DFT results

H2PO4⁻-assisted hydrolysis of the Si–N bond in SiF3-NHSiH3 (a silicon nitride cluster model) in aqueous solution, 3 further explicit waters, etchant at 1 mol/L, associative path | ωB97M-V/C-PCM//B3LYP-D4 (remark: this method missed its lab check; ωB97M-V's Si-N barriers are far below those from measured etch rates) | Gibbs energy barrier at 25 °C (largest rise from the reactants or any minimum reached first) 47.2 kJ/mol | log10 of the Eyring rate per bond in s⁻¹ (25 °C, 1 mol/L of etchant) 4.5
interstitial H in amorphous In-Ga-Zn oxide (In:Ga:Zn = 2:2:1), mean over sites | DD-PBE0 (remark: a learned potential made the glass; not checked against measurements; in r2SCAN it would probably ionise first at some sites) | lowest single-hop barrier (charge -1, H moves among the metals) 0.67 eV
Si-Si bond cleavage in SiH2(OH)-SiH2SiH3 (a cluster model of silicon) by F⁻ in aqueous solution, 3 further explicit waters, etchant at 1 mol/L, associative path | r2SCAN-D4/SMD//B3LYP-D4 (remark: this method missed its lab check) | Gibbs energy barrier at 25 °C (largest rise from the reactants or any minimum reached first) 45.9 kJ/mol | log10 of the Eyring rate per bond in s⁻¹ (25 °C, 1 mol/L of etchant) 4.8
bare TiN(100), O atom (bonded to H and C, and to Ti of the surface) of intact adsorbed tBuCOOH, coverage 0.86 per nm² | PBEsol ΔSCF on r2SCAN+rVV10 geometries (remark: its lab check passed, but had no case like this; at best metastable, as a reacted form is lower) | core-level O 1s binding energy (from the Fermi level, calibrated to one measured line) 533.11 eV
the reaction TiCl4* + H* → TiCl3* + HCl* on Si-terminated C54-TiSi2(111) | rev-vdW-DF2 | Ti-Cl distance in the transition state (breaking bond) 3.06 Å | Cl-H distance in the transition state (forming bond) 1.35 Å | magnitude of the transition state's imaginary frequency (rigid slab) 43 cm-1 | net Bader charge on the adsorbate in the transition state -0.19 e | zero-point correction to the forward barrier -0.01 eV
an isolated pair of neutral Xe atoms, lowest electronic state found, head-on collision, by centre-of-mass energy | scalar-relativistic MP2 (remark: the same calculation in r2SCAN missed its lab check on noble gases' repulsion below 80 eV) | distance of closest approach (at 1 eV) 2.984 Å | distance of closest approach (at 3 eV) 2.629 Å | distance of closest approach (at 10 eV) 2.205 Å | distance of closest approach (at 30 eV) 1.801 Å | distance of closest approach (at 100 eV) 1.377 Å | distance of closest approach (at 300 eV) 1.048 Å
α-quartz SiO2 (P3221), B on Si's site next to C on O's site, charge 0, C1 symmetry | PBEsol at r2SCAN's lattice | mean distance from B to 2 O neighbours (for the defect's B) 1.363 Å | bond length C-O (at the defect) 1.386 Å
shorted FeCAP made of (001)-oriented Pca21 Hf0.5Zr0.5O2 and W(110) electrodes, 8 cation planes thick, ordered alloy, bcc W strained to fit the film, single domain, polarization counted from cubic fluorite, with Si in place of all the outermost cations at its top interface, polarized toward the top interface | r2SCAN+rVV10 (remark: the same calculation in HSE06 missed its lab check) | electron barrier (interface that the polarization points away from) 1.53 eV | electron barrier (interface that the polarization points toward) 1.23 eV | hole barrier (interface that the polarization points away from) 3.09 eV | hole barrier (interface that the polarization points toward) 3.39 eV
initially clean Si(100)-p(2×2) with buckled dimers after adsorption of 1.7 H atoms per nm², reaction 1/2 H2(g) → H(surface), 1.18 nm² cell | RPBE//r2SCAN+rVV10 (remark: r2SCAN+rVV10 missed its lab check on metals) | mean reaction energy (from zero up to this coverage) -0.84 eV
H at an interstitial site in low-density amorphous InGaZnO4, ρ = 4.75 g cm⁻³, 168-atom sample no. 1, Fermi level at the conduction band minimum, against ½H2 | HSE06 (relaxed in HSE06) (remark: a learned potential made the glass; not checked against measurements; includes a lasting rearrangement of the glass) | formation energy at the most stable site (charge -1, as a hydroxyl beside two trapped electrons) -0.41 eV
an isolated pair of neutral V and Ta atoms, lowest electronic state found, relative to the separate atoms | scalar-relativistic CCSD(T) (remark: not checked against measurements; lacks spin-orbit coupling, which matters here) | interaction energy (1.1 Å apart) 71.15 eV | interaction energy (1.2 Å apart) 40.96 eV | interaction energy (1.3 Å apart) 22.51 eV | interaction energy (1.4 Å apart) 11.47 eV | interaction energy (1.6 Å apart) 1.237 eV
wurtzite GaN (P63mc), V_N defect, charge +2, spin 1/2, about C3v symmetry, nucleus: Ga with 3 N at 1.88 Å, 3.58 Å from the atom with the most spin | PBEsol on HSE06 geometries (remark: this charge is never the stable one; rough, as it's sensitive to the k-mesh; the isotropic part lacks core polarization) | isotropic ⁶⁹Ga hyperfine coupling a 12.0 MHz | axial ⁶⁹Ga hyperfine coupling b (A∥ = a + 2b) 18.0 MHz
the gas-phase reaction CO → C + O | RPBE//PBE0-D3(BJ) (remark: not checked against measurements) | reaction enthalpy at 298 K 1069.7 kJ/mol
V_O–F complex near the Si(001)/Si4O5N2 interface, 0.3 Å into the amorphous Si4O5N2 from interface 1 | HSE06 (remark: one site in one model) | net spin moment (charge state 0) 1 μB | length of the F atom's shortest bond, to Si (charge state 0) 1.577 Å | intrinsic atomic orbital (IAO) charge of the F atom (charge state 0) -0.54 e | largest Hirshfeld spin of one atom, on Si (charge state 0) 0.55 μB
fluorinated beta-Ga2O3(010), 11.6 F/nm², reaction Ga(hfac)3* → Ga vacancy + Ga(hfac)3(g) at a top Ga atom (originally bonded to 3 F and 2 O), 1.37 nm² cell | RPBE//r2SCAN+rVV10 (remark: not checked against measurements; a state may be metastable; crowded by its periodic images; the surface is metastable, as it has a lower form) | desorption energy of the etch product -2.28 eV
reaction Mo((CH3)3CN)(N(CH3)2)2* → Mo((CH3)3CN)(N(CH3)2)* + N(CH3)2* on Si-terminated Mo3Si(110) | optB88-vdW//rev-vdW-DF2 (remark: this method puts whole depositions too far uphill) | reaction energy (each species adsorbed separately) -0.58 eV
amorphous Al2O3 with 7.2 OH per nm², reaction triazole → C2H2N3* + H* (by N-H scission; triazole = 1,2,4-triazole), 1.11 nm² cell, gas at 10 Pa | transition-state theory on r2SCAN+rVV10 (remark: this method missed its lab check on sticking probabilities; includes a surface proton's move; one patch of a glass that a learned potential made; other bonds change too; the product can fall back, so it assumes a further step that takes 1 s; the slab has a lower form; with estimated vibrations) | log10 of the net rate per site in s⁻¹, ignoring competing reactions (150 °C) -7.3 | log10 of the net rate per site in s⁻¹, ignoring competing reactions (250 °C) -6.2 | log10 of the net rate per site in s⁻¹, ignoring competing reactions (350 °C) -6.9 | log10 of the net rate per site in s⁻¹, ignoring competing reactions (450 °C) -8.0
1T-HfS2 (P-3m1), W_Hf defect, in the growth that favours it most, with chemical potentials relative to the elements of 0 eV for W and -2.67 eV for Hf | r2SCAN+rVV10 with HSE06 band edges (remark: not checked against measurements) | formation energy with Fermi level at valence band top (charge +2) 0.50 eV | formation energy with Fermi level at valence band top (charge +1) 1.05 eV | formation energy with Fermi level at valence band top (charge 0) 1.85 eV | formation energy with Fermi level at valence band top (charge -1) 2.96 eV | formation energy with Fermi level at valence band top (charge -2) 5.24 eV | formation energy with Fermi level in mid gap 1.85 eV
zinc-blende AlAs (F-43m), Be on Al's site, charge -1, Td symmetry | PBEsol at r2SCAN's lattice | mean distance from Be to 4 As neighbours (for the defect's Be, 64-site cell, one k-point) 2.291 Å
a free-standing (011) film of 5 cation layers cut from polar orthorhombic (Pmn21) HfO2, indexed on a 3.4 × 5.1 × 3.8 Å cell, bare, faces named by its polarization as cut | r2SCAN+rVV10 (remark: not checked against measurements; the film left that phase as it relaxed, and what it became depends on the search) | mean cation Bader charge in cation layer 1 (counted from the polarization's positive face) 2.63 e | mean cation Bader charge in cation layer 2 (counted from the polarization's positive face) 2.66 e | mean cation Bader charge in cation layer 3 (counted from the polarization's positive face) 2.66 e | mean cation Bader charge in cation layer 4 (counted from the polarization's positive face) 2.66 e | mean cation Bader charge in cation layer 5 (counted from the polarization's positive face) 2.63 e
single gas-phase pair of neutral Ca and Pd atoms, lowest electronic state found, relative to the separate atoms | scalar-relativistic Hartree-Fock (remark: not checked against measurements) | interaction energy (1.2 Å apart) 48.93 eV | interaction energy (1.3 Å apart) 31.59 eV | interaction energy (1.4 Å apart) 20.21 eV | interaction energy (1.5 Å apart) 12.84 eV | interaction energy (1.6 Å apart) 8.120 eV | interaction energy (1.8 Å apart) 3.162 eV
gaseous TaI4, name: tantalum tetraiodide | ωB97M-V//ωB97X-D3(BJ) | Ta 5d share of the extra electron's orbital in the relaxed anion 69 % | I 5p share of the extra electron's orbital in the relaxed anion 26 % | share of the extra electron's orbital in the relaxed anion that lies outside the free atoms' occupied shells 5 % | root-mean-square radius of the extra electron's orbital in the relaxed anion 2.0 Å
single gas-phase pair of neutral He and O atoms, lowest electronic state found, spin-unrestricted | scalar-relativistic r2SCAN | expectation value of S² (0.05 Å apart) 0.00 | expectation value of S² (0.07 Å apart) 0.00 | expectation value of S² (0.1 Å apart) 0.00 | expectation value of S² (0.125 Å apart) 0.00 | expectation value of S² (0.15 Å apart) 0.00 | expectation value of S² (0.2 Å apart) 0.00
Sn-doped tetragonal HfO2 (P42/nmc) with 37.5% of the cation sites substituted, stress-free, one quasi-random Hf20Sn12O64 cell | r2SCAN+rVV10 (remark: the tetragonal cell is distorted, and is tetragonal only on average) | volume per cation site 33.79 Å³
gas-phase dissociative ionization e⁻ + IrMe(CO)4 → Ir(CO)4⁺ + CH3 + 2 e⁻ | ωB97M-V//ωB97X-D3(BJ) (remark: not checked against measurements) | thermochemical threshold energy at 0 K 9.05 eV
gaseous hexachlorodisilane (Si2Cl6), Si atom (bonded to 3 Cl and Si; one of 2 alike), isolated molecule | HSE06 ΔSCF on r2SCAN+rVV10 geometries | core-level Si 2p3/2 binding energy (from the vacuum level, calibrated to one measured line) 109.30 eV | core-level Si 2p3/2 binding-energy shift (relative to Si bonded to 4 H in gaseous SiH4) 2.20 eV
rock-salt MgO, S_O defect, net spin 0 μB at charge +4 and 1 μB at charge +3 | HISS (remark: a lower electronic state was found; one charge is never the lowest (negative U); an unsure charge correction; such values missed their lab check) | vertical emission energy if radiative (electron capture at charge +4) 2.61 eV | vertical photoionization energy (hole release from charge +4) 5.20 eV
dissociation of an isolated SrF2 molecule into SrF and F⁻ upon capture of a free electron | B2GP-PLYP-D3(BJ)//ωB97X-D3(BJ) (remark: not checked against measurements) | thermochemical threshold energy at 0 K 2.47 eV
bare AlN(10-10), surface N atom (bonded to 4 Al; 0.1 Å below the adsorbate-free surface's top heavy atom) beside reacted SF6 (split into F3S (on N) and 3 × F (on Al)), coverage 1.08 per nm² | PBEsol ΔSCF on r2SCAN+rVV10 geometries (remark: its lab check passed, but had no case like this; other products may be lower) | core-level N 1s binding energy (from the vacuum level of the adsorbate-free surface, calibrated to one measured line) 401.16 eV | core-level N 1s binding-energy shift (relative to the substrate's own line) -0.20 eV
bare Rh(111), C atom (bonded to 2 H, C and S) of intact adsorbed EtSH, coverage 1.01 per nm² | PBEsol ΔSCF on r2SCAN+rVV10 geometries (remark: its lab check passed, but had no case like this; at best metastable, as a reacted form is lower) | core-level C 1s binding energy (from the Fermi level, calibrated to one measured line) 284.97 eV
ZnS (F-43m), (110) APB, after sliding sideways from the ideal structure, with 2×10²⁰ free electrons per cm³ | HSE06 on r2SCAN geometries (remark: not checked against measurements; the cell has little or no gap) | fault energy 2521 mJ/m²
substrate-free ultrathin film of anatase-type TiO2 (parent space group I41/amd, (001) orientation, 6 cation layers), 2×2 cell, with 1 × (O replaced by 2 F) on each face per 57 Å² cell | r2SCAN on r2SCAN+rVV10 geometries (remark: not checked against measurements; these methods wrongly put other TiO2 phases below rutile) | energy relative to the bulk rutile (P42/mnm) phase and free HF and H2O at 0 K 116.5 meV per cation | energy of the crystal that it was cut from relative to the bulk rutile (P42/mnm) phase -42.5 meV per cation